Calculated properties

* reaction Mo(cyclo[CCHCHCHCH])* → Mo* + cyclo[CCHCHCHCH]* on Si-terminated hexagonal MoSi2(10-11): rev-vdW-DF2 (remark: this method puts whole depositions too far uphill) ΔEr (each adsorbed species calculated separately) 1.56 eV
* Al(CH3)2Cl* dissociation into Al(CH3)Cl* and CH3* on Rh(100): RPBE//rev-vdW-DF2 (remark: this method puts whole depositions too far uphill) ΔEr (each adsorbed species calculated separately) -0.44 eV
* Al(CH3CH(CH2)CH3)3Cl* → Al(CH3CH(CH2)CH3)2Cl* + CH3CH(CH2)CH3* on the Al/Ru-terminated RuAl(110) surface: optB88-vdW//rev-vdW-DF2 (remark: this method puts whole depositions too far uphill) ΔEr (each adsorbed species calculated separately) -1.12 eV
* non-crystalline Ga2O3, reaction Ga-O + HF → Ga-F + H-O of one molecule with one Ga-O bond, lowest of all such bonds tested: r2SCAN on r2SCAN+rVV10 geometries (remark: the same calculation in r2SCAN+rVV10 missed its lab check on reaction energies; a learned potential made the glass; the search is unsure in glasses with a metal; the attacked bond doesn't fully break) ΔE_rxn (vs. free molecule + empty glass, negative = favourable) -1.67 eV
* the reaction CH3NC(CH3)NCH2O* → CH3NC(CH3)NCH2* + O* on Cu(111): optB88-vdW//rev-vdW-DF2 (remark: not checked against measurements) ΔEr (each adsorbed species calculated separately) 0.75 eV
* the reaction NH* → H* + N* on Ir(211) precovered with 9.1 NH per nm², 1.09 nm² cell: RPBE//rev-vdW-DF2 (remark: not checked against measurements; the layer rearranges into a higher form than its reference, and a lower one may exist) ΔEr (each adsorbed species calculated separately) 0.43 eV
* CH3CH2I* → CH3CHI* + H* step on the (0001) facet of Ru precovered with 2.9 TMM per nm², 1.02 nm² cell, tmm: trimethylenemethane: optB88-vdW//rev-vdW-DF2 (remark: not checked against measurements) ΔEr (each adsorbed species calculated separately) 0.65 eV
* Pt(PF3)2* dissociation into Pt(PF3)* and PF3* on Pt(111): rev-vdW-DF2 (remark: this method puts whole depositions too far uphill) ΔEr (each adsorbed species calculated separately) -0.08 eV
* HfSi(210) surface step from Hf(CH3)2* + H* to Hf(CH3)* + CH4* (reaction on the Si-terminated slab, bulk cell b < c < a): RPBE//rev-vdW-DF2 (remark: this method puts whole depositions too far uphill) ΔEr (each adsorbed species calculated separately) 0.28 eV
* Ge(100)-(2×1), with one Br on each dimer atom, etch step (*Ge)GeBr3 + HBr(g) → *GeH + GeBr4(g) (HBr breaking the last Ge-Ge back bond; once the site has reacted with 2 Br2), 1.28 nm² cell: HSE06-D3(BJ)//r2SCAN+rVV10 (remark: not checked against measurements; includes the strain of a crowded layer; may include the relief of strain in an etched pit; other bonds change too) E_rxn (non-interacting products minus non-interacting reactants) -1.93 eV, final-state energy relative to the separated reactants (products still adsorbed) -2.37 eV, E_des of the gaseous product 0.44 eV
* reaction SiH3CH3* → CH3* + SiH3* on Si-terminated IrSi(011) (axes b < a < c) precovered with 2.5 CH2CHCH2 per nm², A = 1.57 nm²: r2SCAN+rVV10//rev-vdW-DF2 (remark: not checked against measurements; the layer rearranges into a higher form than its reference, and a lower one may exist) ΔEr (each adsorbed species calculated separately) -1.63 eV
* reaction Al(CH3)2Cl2* + ZrCl3* → Zr(CH3)Cl3* + Al(CH3)Cl2* on D0₂₃-structured ZrAl3(110) with Al termination: rev-vdW-DF2 (remark: this method puts whole depositions too far uphill) ΔEr (each adsorbed species calculated separately) -0.93 eV
* reaction of adsorbed Ti(CH3)Cl3 with adsorbed Si to form adsorbed Ti(CH3)Cl2 and adsorbed SiCl on Si/Ti-terminated Ti5Si3(0001): rev-vdW-DF2 (remark: this method puts whole depositions too far uphill; the program warned about an electronic state) ΔEr (each adsorbed species calculated separately) -0.44 eV
* reaction Cu(Cp)* → Cu* + (Cp)* on Al/Cu-terminated η2-CuAl(001) (axes b < c < a): r2SCAN+rVV10//rev-vdW-DF2 (remark: this method puts whole depositions too far uphill) ΔEr (each adsorbed species calculated separately) 0.45 eV
* Si32C16O48H32 supercell representing OSG (SiCOH) with one CH2 bridge per three oxygen bridges, reaction Si-O + CH3OH → Si-OCH3 + H-O of one molecule with one Si-O bond, one representative site, d(Si–O) = 1.62 Å, ∠Si–O–Si = 143°, attacked Si bound to 3 O + 1 C, leaving O to 2 Si: r2SCAN+rVV10 (remark: this method missed its lab check on reaction energies; the glass is a bond-switching model; other bonds change too) ΔE_rxn (vs. free molecule + empty glass, negative = favourable) 1.06 eV
* uncovered monoclinic HfO2 (001), etch step SF4(g) → F (on 1 Hf) + F (on 2 Hf) + SF2 (on 1 O), with the surface's Hf-O parted (SF4 breaking its S-F bond), cell area 1.06 nm²: RPBE//r2SCAN+rVV10 (remark: not checked against measurements; the surface is metastable, as it has a lower form) E(product) − E(separated reactants) -3.64 eV
* the reaction Al(N(CH3)2)2(iPr-amd)* → Al(N(CH3)2)2* + iPr-amd* on Al-terminated NiAl(100), iPr-amd: N,N'-diisopropylacetamidinate: r2SCAN+rVV10//rev-vdW-DF2 (remark: this method puts whole depositions too far uphill) ΔEr (each adsorbed species calculated separately) -1.01 eV
* non-crystalline Zn2SiO4, reaction Zn-O + HCl → Zn-Cl + H-O of one molecule with one Zn-O bond, one typical reaction site, bond length 1.87 Å, first shell of the attacked Zn: 4 O, of the leaving O: 1 Si and 2 Zn at 111° and 127° to the bond: rev-vdW-DF2 on r2SCAN+rVV10 geometries (remark: the same calculation in r2SCAN+rVV10 missed its lab check on reaction energies; a learned potential made the glass; other bonds change too; the search is unsure in glasses with a metal; the molecule falls apart with no barrier; the attacked bond doesn't fully break; includes a lasting rearrangement of the glass) ΔE_rxn (vs. free molecule + empty glass, negative = favourable) 0.24 eV
* reaction H2* → 2 H* on Si-terminated C54-TiSi2(111) precovered with 17.6 H per nm², A = 1.36 nm²: RPBE//rev-vdW-DF2 (remark: not checked against measurements; the surface itself rearranges; the layer has a lower arrangement that the search missed; the search may have missed a lower arrangement of the layer; may include a further rebuilding of the surface) ΔEr (each adsorbed species calculated separately) -0.15 eV
* the reaction Al(N(CH3)2)2Cl* → Al(N(CH3)2)2* + Cl* on Al/Cu-terminated θ-CuAl2(101): rev-vdW-DF2 (remark: this method puts whole depositions too far uphill) ΔEr (each adsorbed species calculated separately) 0.47 eV
* reaction Hf(N(CH3)2)3(NH2)* + H* → Hf(N(CH3)2)2(NH2)* + HN(CH3)2* on Hf/N-terminated HfN(100): rev-vdW-DF2 (remark: this method puts whole depositions too far uphill) ΔEr (each adsorbed species calculated separately) 1.11 eV
* cleavage of Si3H8* into SiH3SiH2SiH2* + H* on a Mo3Si(110) slab terminated by Si and pre-covered by 3.7 N(CH3)2 per nm², A = 1.35 nm²: RPBE//rev-vdW-DF2 (remark: not checked against measurements; the layer rearranges into a higher form than its reference, and a lower one may exist; an adsorbate has partly split; the search may have missed a lower arrangement of the layer) ΔEr (each adsorbed species calculated separately) -0.16 eV
* silanol-terminated SiO2(101) in the α-cristobalite structure, αOH = 4.9 OH/nm² (single silanols only), reaction O-La(C5H5)2* + O3 → O-La(C5H5)(C5H5O3)* (oxidant's insertion; following O-H* + LaCp3 → O-La(C5H5)2* + CpH; the grafted La is bonded to two O and two OH of the surface), surface supercell of 1.63 nm²: rev-vdW-DF2//r2SCAN+rVV10 (remark: not checked against measurements; other bonds change too) energy of the product relative to the separated reactants -0.66 eV
* (111) surface of nickel carrying 1.2 Cl per nm² on the terrace, etch step *Ni + *Cl → NiCl(g) (the Ni is an adatom, and takes Cl from the terrace), cell area 0.83 nm²: RPBE//r2SCAN+rVV10 (remark: not checked against measurements) reaction energy excluding product desorption 0.03 eV, reaction energy to the adsorbed product in its most stable configuration found -0.18 eV
* reaction Si3H8* → SiH3SiH2* + SiH3* on Co/Si-terminated CoSi(100) precovered with 3.2 Me-amd per nm², 1.56 nm² cell, Me-amd: N,N'-dimethylacetamidinate: optB88-vdW//rev-vdW-DF2 (remark: not checked against measurements; it may split as it lands; the layer has a lower arrangement that the search missed) ΔEr (each adsorbed species calculated separately) -0.42 eV
* non-crystalline As2Se3, reaction As-Se + H2 → As-H + H-Se of one molecule with one As-Se bond, one bond chosen for product stability, 2.52 Å long, coordination 3 Se at the attacked As and 2 As at the leaving Se, angle at that Se 87°: rev-vdW-DF2 on r2SCAN+rVV10 geometries (remark: the same calculation in r2SCAN+rVV10 missed its lab check on reaction energies; a learned potential made the glass) ΔE_rxn (vs. free molecule + empty glass, negative = favourable) 0.31 eV
* (111) surface of gold carrying 0.9 F per nm² on the terrace, etch step *AuF + *F → AuF2(g) (the Au is an adatom, and takes F from the terrace), cell area 1.16 nm²: r2SCAN+rVV10 (remark: not checked against measurements) reaction energy excluding product desorption -0.45 eV
* non-crystalline LaAlO3, reaction Al-O + HF → Al-F + H-O of one molecule with one Al-O bond, one site chosen for a low-lying TS, bond length 1.78 Å, attacked Al neighbors: 4 O, leaving O neighbors: 3 Al + 1 La, angles to the bond: 91°, 92°, 175°: r2SCAN+rVV10 (remark: this method missed its lab check on reaction energies; a learned potential made the glass; other bonds change too; the search is unsure in glasses with a metal; the molecule falls apart with no barrier; the attacked bond doesn't fully break) ΔE_rxn (vs. free molecule + empty glass, negative = favourable) -1.67 eV
* bond scission of adsorbed Mo(PF3)5 that gives Mo(PF3)4* and PF3* on the Si-terminated (110) surface of Mo5Si3: optB88-vdW//rev-vdW-DF2 (remark: this method puts whole depositions too far uphill) ΔEr (each adsorbed species calculated separately) -1.19 eV
* reaction SiC(CH3)(NCH3)2* → Me-amd* + Si* on Ni/Si-terminated NiSi(010) (axes b < a < c), Me-amd: N,N'-dimethylacetamidinate: optB88-vdW//rev-vdW-DF2 (remark: not checked against measurements; the surface itself rearranges; a pose that displaces a surface atom is lower) ΔEr (each adsorbed species calculated separately) -1.06 eV
* non-crystalline SrTiO3, reaction Sr-O + NH3 → Sr-NH2 + H-O of one molecule with one Sr-O bond, one reaction site selected for a low transition state, bond length 2.41 Å, 7 O on the attacked Sr, 2 Ti and 1 Sr on the leaving O, angles to that bond at O of 106° and 159°: r2SCAN+rVV10 (remark: this method missed its lab check on reaction energies; a learned potential made the glass; other bonds change too; the search is unsure in glasses with a metal; the attacked bond doesn't fully break) ΔE_rxn (vs. free molecule + empty glass, negative = favourable) 0.19 eV
* surface reaction Ta(NH)I4(ads) + H(ads) → Ta(NH)I3(ads) + HI(ads) on N-terminated ε-TaN(10-11): optB88-vdW//rev-vdW-DF2 (remark: this method puts whole depositions too far uphill; a pose with a barely broken bond is lower) ΔEr (each adsorbed species calculated separately) 2.21 eV